Formula & Symmetry & Case & Method & Result \\
\hline
Y$_6$C$_3$Te$_2$(10$\bar{1}$7) surface & R$\bar{3}$m & - & r2SCAN & work function Φ 3.00 eV \\
PbZrO$_4$ & Pnc2 & - & r2SCAN & magnetic moment per atom 0.00 μB/atom \\
olivine MgNiSiO$_4$ & - & - & r²SCAN+U & modulus of rigidity (G) 85 GPa; Young's modulus (Y) 214 GPa \\
Y$_4$SbSe$_3$ & I4/mmm & - & r2SCAN & difference in %R between polarizations (λ = 633 nm) 6 points; mean interband contribution to Im ε between 800 and 2500 nm 2.8; volume-normalized absorption cross-section of a small spherical particle in water, averaged over λ = 700–1350 nm 24.4 μm² per μm³; volume-normalized absorption cross-section of a small spherical particle in water, averaged over λ = 400–700 nm 19.8 μm² per μm³ \\
In$_2$Ga$_3$As$_3$S$_3$ & Pmm2 & - & HSE06 & magnetic moment per atom 0.00 μB/atom \\
ordered Sn$_{0.5}$Ge$_{0.5}$Se & Pmc2$_1$ & temperature: 600, bands: hse06, doping: 19 & Boltzmann transport at a constant relaxation time (r²SCAN's bands fitted to HSE06's, with spin-orbit coupling) & Seebeck coefficient at 600 K and an electron concentration of 10¹⁹ cm⁻³ in the constant relaxation time approximation -370 uV/K; electron inertial (conductivity) effective mass at 600 K for n = 10¹⁹ cm⁻³ 0.39 m_e; N$_v$*K* for 10¹⁹ electrons/cm³ at T = 600 K 3.5; n-type PF_max (600 K, τ = 10 fs) 39.6 μW/(cm K²); doping-optimised n-type power factor along the most favourable axis at 600 K for a 10 fs scattering time 71.7 μW/(cm K²); thermoelectric power factor (PF) anisotropy ratio, best/worst axis, with electron doping optimized for the best axis (T = 600 K) 2.8 \\
Ti$_2$AlN MAX phase & - & - & r2SCAN & electrical resistivity of a square nanowire 8 nm wide at room temperature (r2SCAN) 29.0 uOhm cm \\
V$_3$MoO$_6$ & R3 & - & HSE06, on the structure from r²SCAN+U & ε$_{inf}$ 6.66 \\
Pt$_6$AuZn$_5$ & Immm & - & r2SCAN & ρ$_{calc}$ 16.12 g/cm3; E$_{compound}$ − E$_{competing}$ phases 11 meV atom⁻¹; cohesive energy 4.26 eV per atom; electronic density of states at the Fermi level N(E$_F$) 0.24 per eV per atom \\
Ca$_5$Rh$_2$ & C2/c & - & linear response in r²SCAN & EPC constant λ (r2SCAN, SOC-corrected where applicable) 0.16 \\
chalcopyrite MgSiP2 & I-42d & - & r2SCAN & magnetic moment per atom 0.00 μB/atom \\
BiInS2 & P21/m & - & r²SCAN+rVV10 & ρ$_{calc}$ 6.10 g/cm3; E$_{compound}$ − E$_{competing}$ phases 23 meV atom⁻¹; cohesive energy 3.39 eV per atom \\